## non-crystalline Ta₂O₅ with 4.7 surface OH groups per square nanometer, reaction Ru(PhEt)(Et-chd) → RuC8H12* + C8H10* (and then C8H10 leaves to the gas; Ru(PhEt)(Et-chd) = (1-ethyl-1,4-cyclohexadiene)(ethylbenzene)ruthenium), supercell area of 1.27 nm²
r²SCAN+rVV10 results
remark: not checked against measurements; one patch of a glass that a learned potential made; the slab has a lower form
adsorbed-product state energy with respect to the isolated reactants (with annealing of the surface): -0.42 eV
energy of the separated products relative to the separated reactants, with surface annealing: 0.31 eV
ΔE_des (gaseous product): 0.73 eV

## pristine Mo(110), reaction C5H13O2Si* + H2 → C5H14O2Si + H* at a full inhibitor layer of trimethoxy(propyl)silane (bound by Si(nPr)(OMe)3 → SiC5H13O2* + CH2O* + ½ H2; 2.0 per nm²), supercell area of 1.54 nm²
RPBE//r²SCAN+rVV10 results
remark: r2SCAN+rVV10 missed its lab check on layers' densities and losses
reaction energy from the separated reactants to the adsorbed products: -0.04 eV
energy of the separated products relative to the separated reactants: -1.12 eV
ΔE_des (gaseous product): -1.08 eV

## β-phase Si₃N₄ (0001) facet with areal densities [Si-H] = 6.0 nm⁻² and [NH] = 6.0 nm⁻², reaction Si-H* + MoF6 → Si-F* + MoHF5, supercell area of 1.50 nm²
r²SCAN+rVV10 results
remark: not checked against measurements
reaction energy from the separated reactants to the adsorbed products: -0.80 eV
energy of the separated products relative to the separated reactants: -0.32 eV
ΔE_des (gaseous product): 0.48 eV

## model native oxide of Mo: a-MoO₃, 4.1 OH nm⁻², reaction Ru(EtCp)2 → C14H17Ru* + H* (by C-H scission; Ru(EtCp)2 = bis(ethylcyclopentadienyl)ruthenium) at a full inhibitor layer of butylphosphonic acid (bound by BuPO3H2 + OH* → PC4H10O3* + H2O; 3.4 per nm²), less one molecule per cell,, supercell area of 1.46 nm²
HSE06-D3(BJ)//r²SCAN+rVV10 results
remark: not checked against measurements; its electronic state is in doubt; may be too low, as electrons probably enter the slab's coarsely sampled conduction band; one patch of a glass that a learned potential made; the reference layer relaxed to a lower form
reaction energy from the separated reactants to the adsorbed products: -0.17 eV

## Si₀.₅Ge₀.₅(100) with OH on each dimer's Si and H on its Ge, on alternate sides of the row, reaction O-[C3H9Si]* + Hf(NMe2)4 → O-Hf(NMe2)3* + [C3H9Si]NMe2 (Hf(NMe2)4 = tetrakis(dimethylamido)hafnium) at a full inhibitor layer of (dimethylamino)trimethylsilane (bound by SiMe3(NMe2) + H* → SiC3H9* + C2H7N; 3.3 per nm²), less one molecule per cell,, supercell area of 1.22 nm²
rev-vdW-DF2//r²SCAN+rVV10 results
remark: not checked against measurements; one random arrangement of the alloy
reaction energy from the separated reactants to the adsorbed products: 0.68 eV
energy of the separated products relative to the separated reactants: -0.26 eV

## TiN (100), bare, reaction Ru(tmm)(CO)3 → Ru(tmm)(CO)2* + CO* (Ru(tmm)(CO)3 = tricarbonyl(trimethylenemethane)ruthenium) at a full inhibitor layer of pinacolborane (bound by HBpin → HBpin*; 2.2 per nm²), less one molecule per cell,, supercell area of 1.78 nm²
rev-vdW-DF2//r²SCAN+rVV10 results
remark: not checked against measurements; its electronic state is in doubt; the inhibitors move aside, over an unknown barrier
reaction energy from the separated reactants to the adsorbed products: -1.21 eV

## wurtzite-structure (B4) CoO(0001) with 5.7 bridging OH per nm², standing in for the native oxide of cobalt, reaction Mo(NtBu)2(NMe2)2 → Mo(NtBu)2(NMe2)* + NMe2* (Mo(NtBu)2(NMe2)2 = bis(tert-butylimido)bis(dimethylamido)molybdenum), supercell area of 1.40 nm²
r²SCAN+rVV10 results
remark: not checked against measurements
reaction energy from the separated reactants to the adsorbed products: -1.50 eV

## amorphous WO₃ with 4.1 × 10¹⁴ OH/cm² (model of W native oxide), reaction O-[C5H13O2Si]* + MoO2Cl2 → O-MoOCl2(O[C5H13O2Si])* at a full inhibitor layer of trimethoxy(propyl)silane (bound by Si(nPr)(OMe)3 + H* → SiC5H13O2* + CH4O; 2.0 per nm²), less one molecule per cell,, supercell area of 1.46 nm²
ωB97M-V//r²SCAN+rVV10 results
remark: not checked against measurements; one patch of a glass that a learned potential made
reaction energy from the separated reactants to the adsorbed products: 0.08 eV

## HfO₂(1̄11) (monoclinic, hydroxylated, terminal OH 2.3/nm², bridging OH 2.3/nm²), reaction O-[C3H9Si]* + MoO2Cl2 → O-MoO2Cl* + [C3H9Si]Cl at a full inhibitor layer of (dimethylamino)trimethylsilane (bound by SiMe3(NMe2) + H* → SiC3H9* + C2H7N; 3.1 per nm²), supercell area of 1.31 nm²
optB88-vdW//r²SCAN+rVV10 results
remark: not checked against measurements
reaction energy from the separated reactants to the adsorbed products: -1.09 eV
energy of the separated products relative to the separated reactants: -0.77 eV

## hydroxylated hexagonal La2O3(0001), with 10.0 OH per nm², reaction HfCp(NMe2)3 → Hf(C5H5)(NMe2)2* + NMe2* (HfCp(NMe2)3 = (cyclopentadienyl)tris(dimethylamido)hafnium), 1.20 nm² cell
ωB97M-V//r²SCAN+rVV10 results
remark: not checked against measurements; the slab has a lower form; the surface has many forms, and lower ones may exist
reaction energy from the separated reactants to the adsorbed products: -2.18 eV

## non-crystalline SiO₂ with 4.1 surface OH groups per square nanometer, reaction [C2H3O2]* + Mo(MeCp)(CO)2(NO) → [C2H3O2]Mo(MeCp)(CO)(NO)* + CO (Mo(MeCp)(CO)2(NO) = dicarbonyl(methylcyclopentadienyl)(nitrosyl)molybdenum) at a full inhibitor layer of acetic acid (bound by AcOH + OH* → C2H3O2* + H2O; 3.4 per nm²), supercell area of 1.45 nm²
HSE06-D3(BJ)//r²SCAN+rVV10 results
remark: not checked against measurements; one patch of a glass that a learned potential made; the slab has a lower form
reaction energy from the separated reactants to the adsorbed products: 0.61 eV
energy of the separated products relative to the separated reactants: 0.83 eV

## pristine Pt(111), reaction C4H7O* → C4H6O + H* at a full inhibitor layer of butanal (bound by butanal → C4H7O* + ½ H2; 5.4 per nm²), supercell area of 1.67 nm²
rev-vdW-DF2//r²SCAN+rVV10 results
remark: r2SCAN+rVV10 missed its lab check on layers' densities and losses; other bonds change too; the reference surface relaxed to a lower form
reaction energy ΔE, products fully separated: 1.92 eV
ΔE_des (gaseous product): 1.54 eV